gaseous InMeI⁻, singlet, anion of: iodo(methyl)indium; ωB97X-D3(BJ); zero point energy (ZPE): 0.932 eV; harmonic frequency of the softest vibrational mode: 97 cm-1; ω_max (harmonic): 3096 cm-1
gaseous LaCl2(SH), name: dichloro(sulfanyl)lanthanum; ωB97X-D3(BJ); zero point energy (ZPE): 0.280 eV; harmonic frequency of the softest vibrational mode: 10 cm-1; ω_max (harmonic): 2717 cm-1
gaseous ZnEt2(NMe3), name: diethyl(trimethylamine)zinc; ωB97X-D3(BJ); zero point energy (ZPE): 6.869 eV
gaseous ZrCp, name: (cyclopentadienyl)zirconium; ωB97X-D3(BJ) (remark: a ground state's spin is unsure); zero point energy (ZPE): 2.270 eV
gaseous MoO(NMe2)⁻, triplet, anion of: (dimethylamido)oxomolybdenum; ωB97X-D3(BJ); zero point energy (ZPE): 2.276 eV
gaseous nBuNH2⁺, doublet, cation of: butylamine; ωB97X-D3(BJ); zero point energy (ZPE): 4.042 eV
gaseous YMe⁺, doublet, cation of: methylyttrium; ωB97X-D3(BJ); zero point energy (ZPE): 0.894 eV; harmonic frequency of the softest vibrational mode: 342 cm-1; ω_max (harmonic): 3101 cm-1
gaseous SeO2Cl2⁻, doublet, anion of: dichlorodioxoselenium; ωB97X-D3(BJ); zero point energy (ZPE): 0.216 eV; harmonic frequency of the softest vibrational mode: 73 cm-1; ω_max (harmonic): 1001 cm-1
gaseous RuCl(NH2), name: amidochlororuthenium; ωB97X-D3(BJ); zero point energy (ZPE): 0.679 eV; harmonic frequency of the softest vibrational mode: 67 cm-1; ω_max (harmonic): 3665 cm-1
gaseous Se(NMe2)2⁻, doublet, anion of: bis(dimethylamido)selenium; ωB97X-D3(BJ) (remark: the ion is at best metastable); zero point energy (ZPE): 4.380 eV
gaseous Mo(SiH3)F5⁻, doublet, anion of: pentafluoro(silyl)molybdenum; ωB97X-D3(BJ); zero point energy (ZPE): 0.970 eV
gaseous Si(NMe2)(OMe)2, name: (dimethylamido)dimethoxosilicon; ωB97X-D3(BJ); zero point energy (ZPE): 4.595 eV
gaseous SnMe3(Me-amd), name: (N,N'-dimethylacetamidinato)trimethyltin; ωB97X-D3(BJ); zero point energy (ZPE): 6.547 eV
gaseous Te(CF3)⁻, singlet, anion of: (trifluoromethyl)tellurium; ωB97X-D3(BJ); zero point energy (ZPE): 0.355 eV; harmonic frequency of the softest vibrational mode: 257 cm-1; ω_max (harmonic): 1100 cm-1
gaseous GaCl(NEt2), name: chloro(diethylamido)gallium; ωB97X-D3(BJ); zero point energy (ZPE): 3.829 eV
gaseous BF2I⁻, doublet, anion of: difluoroiodoborane; ωB97X-D3(BJ); zero point energy (ZPE): 0.216 eV
gaseous In(OEt)⁺, doublet, cation of: ethoxoindium; ωB97X-D3(BJ); zero point energy (ZPE): 1.795 eV
gaseous SI, name: sulfur monoiodide; ωB97X-D3(BJ); zero point energy (ZPE): 0.027 eV; harm. freq.: 430 cm-1
gaseous AlCl2(NH3)⁻, singlet, in loosely held pieces, anion of: amminedichloroaluminium; ωB97X-D3(BJ); zero point energy (ZPE): 1.038 eV; harmonic frequency of the softest vibrational mode: 16 cm-1; ω_max (harmonic): 3598 cm-1
gaseous MgCl(NHtBu), name: (tert-butylamido)chloromagnesium; ωB97X-D3(BJ); zero point energy (ZPE): 3.793 eV
gaseous SnMeI2⁺, singlet, cation of: diiodo(methyl)tin; ωB97X-D3(BJ); zero point energy (ZPE): 1.031 eV; harmonic frequency of the softest vibrational mode: 55 cm-1; ω_max (harmonic): 3208 cm-1
gaseous NiCl2(AsH3)⁺, doublet, cation of: (arsine)dichloronickel; ωB97X-D3(BJ); zero point energy (ZPE): 0.795 eV; harmonic frequency of the softest vibrational mode: 36 cm-1; ω_max (harmonic): 2424 cm-1
gaseous ZnEt(NEtMe)⁻, doublet, anion of: ethyl(ethylmethylamido)zinc; ωB97X-D3(BJ) (remark: the ion is at best metastable); zero point energy (ZPE): 4.699 eV
gaseous FeMe⁺, quintet, cation of: methyliron; ωB97X-D3(BJ); zero point energy (ZPE): 0.940 eV; harmonic frequency of the softest vibrational mode: 557 cm-1; ω_max (harmonic): 3165 cm-1